With AM05, we obtain for LiHf (P4/nmm, no. 129) a density of states within about 0.2 eV of the Fermi energy of 0.604 states/eV per atom. Calculations on NiPtSi₂ (Pmn2₁, no. 31) with HSE06 yield a density of states within about 0.2 eV of the Fermi energy of 0.201 states/eV per atom. With r2SCAN, we obtain for Co₆SiGe₂ (P6̄2m, no. 189) a density of states within about 0.2 eV of the Fermi energy of 0.816 states/eV per atom, a spin polarization near EF of -69.02 % and a largest atomic spin magnetic moment of 1.359 μ_B. Calculations on GaCuSrN (P4/nmm, no. 129) with PBEsol (remark: doubtful) yield a density of states within about 0.2 eV of the Fermi energy of 0.284 states/eV per atom. With HSEsol, we obtain for Rh₃Ru₅ (Amm2, no. 38) a density of states within about 0.2 eV of the Fermi energy of 0.728 states/eV per atom. Calculations on HfNbV2C4 (Pmm2) (on the lattice of HfNbTi2C4) with PBEsol yield a density of states within about 0.2 eV of the Fermi energy of 0.454 states/eV per atom. With PBEsol, we obtain for ZnW₆Si (Pm3̄, no. 200) a density of states within about 0.2 eV of the Fermi energy of 0.377 states/eV per atom, a shear modulus (VRH average) of 149.5 GPa, an aggregate Young's modulus Y (VRH) of 381.7 GPa, an elastic stiffness constant C11 of 559.0 GPa, an elastic stiffness constant C12 of 147.5 GPa and an elastic stiffness constant C44 of 120.5 GPa. Calculations on NiHfSi₂ (Pmn2₁, no. 31) with PBEsol yield a density of states within about 0.2 eV of the Fermi energy of 0.278 states/eV per atom, a shear modulus (VRH average) of 72.69 GPa, an aggregate Young's modulus Y (VRH) of 191.1 GPa, a Voigt-Reuss-Hill Poisson ratio ν_VRH of 0.314, an isotropic aggregate VP of 5.513 km s⁻¹ and an isotropic aggregate VS of 2.869 km s⁻¹. With HISS+SOC, we obtain for In2Te (Cmcm) (-1% biaxial strain in the (100) plane) a density of states within about 0.2 eV of the Fermi energy of 0.281 states/eV per atom, a strain energy of 1.041 meV atom⁻¹ and an average in-plane normal stress (+ tensile, − compressive) of -0.540 GPa. With r2SCAN, we obtain for TaNbMo8 (Cmmm) (+1% biaxial strain in the (001) plane) (remark: doubtful) a density of states within about 0.2 eV of the Fermi energy of 0.457 states/eV per atom. With HSE06, we obtain for PbRu (Pm3̄m, no. 221) (remark: doubtful) a density of states within about 0.2 eV of the Fermi energy of 0.195 states/eV per atom. With HSE06, we obtain for InRuMg (Pmmm, no. 47) a density of states within about 0.2 eV of the Fermi energy of 0.407 states/eV per atom, a mean Fermi speed of 6.714 10⁵ m/s, a shear modulus (VRH average) of 50.29 GPa, an aggregate Young's modulus Y (VRH) of 128.4 GPa, a Voigt-Reuss-Hill Poisson ratio ν_VRH of 0.277 and an isotropic aggregate VP of 4.971 km s⁻¹.